Calculated properties

Task: estimate the r²SCAN result for Ba2Ca5 (R-3m, no. 166).
Answer: Ba-site Vzz 2.92 ×10²¹ V/m², ηQ(Ba) 0.00, unsigned quadrupole coupling constant (QCC) of Ba 16.6 MHz and highest NQR transition frequency for Ba 8.32 MHz

Q: What does r²SCAN give for Y8As4P3S (R-3m, no. 166)?
A: The P-site Vzz is 0.52 ×10²¹ V/m², the ηQ(P) is 0.61, the S-site Vzz is -0.39 ×10²¹ V/m², the ηQ(S) is 0.00, the unsigned quadrupole coupling constant (QCC) of S is 0.652 MHz and the highest NQR transition frequency for S is 0.326 MHz.

Q: What does r²SCAN give for Sr2Cu6GaAl (R-3m, no. 166)?
A: The Al-site Vzz is -2.31 ×10²¹ V/m², the ηQ(Al) is 0.01, the unsigned quadrupole coupling constant (QCC) of Al is 8.19 MHz and the highest NQR transition frequency for Al is 2.46 MHz.

Q: What does r2SCAN+rVV10 give for Rb2La2PaS6 (C2/m, no. 12)?
A: The Rb-site Vzz is -4.20 ×10²¹ V/m², the ηQ(Rb) is 0.14, the unsigned quadrupole coupling constant (QCC) of Rb is 13.6 MHz, the highest NQR transition frequency for Rb is 6.80 MHz, the La-site Vzz is 8.10 ×10²¹ V/m² and the ηQ(La) is 0.03.